Calculated properties

r2SCAN predicts that Ti$_3$MnRh$_2$Al$_3$ intermetallic in P-62m has a mean Bader basin volume (Ti) of 10.5 Å³, a mean Bader basin volume (Mn) of 18.9 Å³, a mean Bader basin volume (Rh) of 24.9 Å³ and a mean Bader basin volume (Al) of 10.3 Å³. r2SCAN predicts that Ba$_3$Rh$_4$Ga$_4$ intermetallic in I-43m has a mean Bader basin volume (Ba) of 26.0 Å³, a mean Bader basin volume (Rh) of 22.3 Å³ and a mean Bader basin volume (Ga) of 19.8 Å³. r2SCAN+rVV10 predicts that LiTlZnCl4 in P21/m has a mean Bader basin volume (Li) of 3.8 Å³, a mean Bader basin volume (Tl) of 30.8 Å³, a mean Bader basin volume (Zn) of 12.0 Å³ and a mean Bader basin volume (Cl) of 30.7 Å³. r2SCAN predicts that the yttrium ruthenium selenide Y$_4$RuSe$_3$ in Cmmm has a mean Bader basin volume (Y) of 16.1 Å³, a mean Bader basin volume (Ru) of 33.4 Å³ and a mean Bader basin volume (Se) of 32.6 Å³.